{"compound": "hafnium zirconium tantalum nitride (HfZr6TaN8)", "space_group": "Fm-3m, cubic", "method": "DFT-PBEsol", "net spin moment [μ_B/atom]": 0.00}
{"compound": "thulium scandium rhodium telluride (TmScRh2Te2)", "space_group": "P-4m2, tetragonal", "method": "r²SCAN+rVV10", "remark": "4f moments left out", "net spin moment [μ_B/atom]": 0.00}
{"compound": "calcium scandium oxide (Ca2ScO3)", "space_group": "Immm, orthorhombic", "method": "DFT (r2SCAN)", "net spin moment [μ_B/atom]": 0.00}
{"compound": "Fe2F9", "space_group": "R32", "method": "r²SCAN+U", "remark": "the magnetic order is undecided", "net spin moment [μ_B/atom]": 0.64}
{"compound": "Zr4O5N2", "space_group": "Cc, monoclinic", "method": "DFT (r2SCAN)", "net spin moment [μ_B/atom]": 0.00}
{"compound": "Cu4Si", "space_group": "I4/m", "method": "DFT (r2SCAN)", "net spin moment [μ_B/atom]": 0.00}
{"compound": "Ta-Mo compound TaMo2", "space_group": "Cmcm, orthorhombic", "method": "DFT (r2SCAN)", "net spin moment [μ_B/atom]": 0.00}
{"compound": "K10Zn4Ge4Se3S14", "space_group": "I-4m2, tetragonal", "method": "hybrid DFT (HSE06)", "net spin moment [μ_B/atom]": 0.00}
{"compound": "Zn-Ga compound ZnGa4", "space_group": "R-3m, rhombohedral", "method": "r²SCAN+rVV10", "net spin moment [μ_B/atom]": 0.00}
{"compound": "KBa3Ca12Nb16O48", "space_group": "Fm-3, cubic", "method": "DFT (r2SCAN)", "net spin moment [μ_B/atom]": 0.00}
{"compound": "Mn-Fe compound Mn5Fe2", "space_group": "Cmmm, orthorhombic", "method": "DFT (r2SCAN)", "net spin moment [μ_B/atom]": 0.00}
{"compound": "cobalt iridium selenide (CoIr2Se4)", "space_group": "Fd-3m, cubic", "method": "DFT (r2SCAN)", "net spin moment [μ_B/atom]": 0.00}
{"compound": "ordered Hf0.5Ti0.5TaRe2", "space_group": "P4/mmm, tetragonal", "method": "DFT (r2SCAN)", "net spin moment [μ_B/atom]": 0.00}
{"compound": "titanium tungsten oxide (Ti5WO13)", "space_group": "P-1, triclinic", "method": "DFT (r2SCAN)", "net spin moment [μ_B/atom]": 0.00}
{"compound": "MgGa2SiP4", "space_group": "I-42m", "method": "DFT (r2SCAN)", "net spin moment [μ_B/atom]": 0.00}
{"compound": "ThSn2N", "space_group": "P4/nmm", "method": "r²SCAN+rVV10", "net spin moment [μ_B/atom]": 0.00}